Formula; Symmetry; Functional; Remark; Result
Ba2MnSbO6; I4/mmm; r²SCAN+U; -; total magnetic moment per atom 0.40 Bohr magnetons per atom
tetragonal RbInO₂; No. 122; r2SCAN meta-GGA; -; "theoretical density 5.01 g/cc; E_hull (compound itself excluded from the hull) 53 meV/atom; E_coh per atom 3.89 eV per atom"
rhombohedral Sr₃N₂Te; No. 161; r2SCAN meta-GGA; -; formation enthalpy -0.86 eV per atom
Pb3GeO5; P1; an optimally tuned hybrid with spin-orbit coupling; -; computed Eg 3.47 eV
monoclinic V₅F₁₂; No. 12; r²SCAN+U; the magnetic order is undecided; "maximum local moment m_max 2.15 Bohr magnetons; magnetisation μ0M 0.70 T; energetic preference for ferromagnetism over the lowest-lying alternative ordering 1 meV per magnetic atom"
CoVF8; P21; r²SCAN+U; -; formation enthalpy -2.52 eV per atom
Rb2VBr4; I4/mmm; r²SCAN+U+rVV10; -; "theoretical density 3.88 g/cc; E_hull (compound itself excluded from the hull) 27 meV/atom"
orthorhombic Cs₂MnTe₂; No. 72; r²SCAN+rVV10; -; total magnetic moment per atom 0.00 Bohr magnetons per atom
CaCu5-type LaNi₅; -; DFT (PBEsol); the magnetic order is undecided; total magnetic moment per atom 0.21 Bohr magnetons per atom
orthorhombic NiThTe; No. 62; r²SCAN+rVV10; -; total magnetic moment per atom 0.00 Bohr magnetons per atom
triclinic Ag₂MoI₆; No. 1; a learned potential, on a structure that the potential relaxed and DFT didn't; -; "MLIP-relaxed volume (no DFT relaxation) 36.12 Å^3/atom; formation energy from a machine-learning potential on its own relaxed structure without DFT relaxation -0.222 eV per atom; MLP-predicted formation energy with respect to competing phases for a structure relaxed by the MLP only, without DFT 56 meV/atom"
cubic Mn₃PtC; No. 221; r2SCAN meta-GGA; -; "theoretical density 9.69 g/cc; E_coh per atom 4.94 eV per atom; N(EF) 0.382 per eV per atom"